## HfTiAsSb [No. 156], P3m1 order with 12% unlike pairs
r²SCAN results
cell volume per atom: 20.7 Å^3/atom